[LDA on r2SCAN+rVV10 geometries] short-circuited Hf(0001)/Hf0.5Zr0.5O2(001)/Hf(0001) capacitor with a polar Pca2_1 film, 8 cation planes thick, ordered alloy, hcp Hf strained to fit the film, abrupt single-domain model, polarization counted from cubic fluorite, polarized from bottom to top, with one O moved from the film's outermost layer into the electrode at the bottom interface, one per 79 Å², neutral cell (remark: the same calculation in r2SCAN+rVV10 missed its lab check; the electrode is strained by up to 5.1%): energy change on moving that oxygen atom into the electrode = -0.07 eV
[r2SCAN-D4//ωB97X-D3(BJ)] gas-phase dissociative ionization e⁻ + MgCp(OtBu) → Mg(OtBu) + Cp⁺ + 2 e⁻ (remark: not checked against measurements): reaction threshold energy from thermochemistry at 0 K = 11.56 eV
[r2SCAN meta-GGA] hexagonal MoP (P-6m2, No. 187), cleavage along the (10-11) plane, isostructural with WC, split between atomic planes initially 1.75 Å apart, exposing Mo on one face and P on the opposite face (remark: not checked against measurements; r2SCAN probably overstates the clean faces' magnetism): ideal work of separation to form two surfaces relaxed with (1×1) periodicity = 4.14 J/m^2, unrelaxed work of separation (both surfaces combined) = 4.69 J/m^2, maximum traction under rigid separation = 36.9 GPa, displacement jump at peak traction = 0.5 Å, rigid W_sep per broken bond = 1.34 eV
[rev-vdW-DF2] splitting of surface-bound AlH(CH3)2 into surface-bound Al(CH3)2 and H on the Al/Sc-terminated (111) face of Al3Sc already carrying 8.6 adsorbed bromine atoms per square nanometer, A = 1.16 nm² (remark: the saddle has no imaginary mode on a rigid slab): Al-H bond length in the transition state (breaking bond) = 2.25 Å, net Bader charge of the adsorbate at the transition state = 0.01 e, ZPVE correction to the forward barrier height = -0.02 eV
[r2SCAN-D4//ωB97X-D3(BJ)] gas-phase dissociative electron attachment e⁻ + SbCl2(OtBu) → SbCl2⁻ + OtBu (remark: not checked against measurements; a ground state's spin is unsure): reaction threshold energy from thermochemistry at 0 K = 1.21 eV
[PBEsol on HSE06 geometries] α-GaN, silicon-manganese pair (SiGa–MnGa), charge 0, spin 5/2, about Cs symmetry, nucleus: Mn with 4 N at 2.07 to 2.13 Å, part of the defect and with the most spin (remark: not checked against measurements): manganese-55 quadrupolar coupling constant = 17.9 MHz
[r2SCAN+rVV10] a single Sb adatom at a B step (with a triangular microfacet) of Ir(111) (remark: not checked against measurements; the program warned about an electronic state): adsorption energy of the adatom attached to the step from the lower terrace, free-atom reference (negative = bound) = -5.476 eV
[HSE06 on r2SCAN+rVV10 geometries] zirconium-doped wurtzite Al0.75Sc0.25N (6.25% of the cation sites) with 2.08% compensating cation vacancies, Al32Sc12Zr3N48 SQS (one configuration), (0001) film strained biaxially by 0%, homogeneous +P to -P or reverse switching through the layered hexagonal structure: computed electronic band gap (at the transition state) = 2.67 eV